Simulation summary

Ti4WC5 (#166) by DFT-PBE => E_f -0.7 eV atom⁻¹
BiScSe2Te, free-standing 2D crystal by revPBE => E_vac − E_CBM 4.9 eV
Mn3TeO6 (manganese orthotellurate) (#148), -0.75% biaxial strain in the (11-20) plane by PET-OMat-S (machine-learned potential) (remark: not the ground state) => strain energy per atom 0.874 meV atom⁻¹, average in-plane stress (tensile positive) -1.443 GPa
Pb2Sn2S3Te (#47) by DFT-PBEsol => theoretical electronic band gap 0.0 eV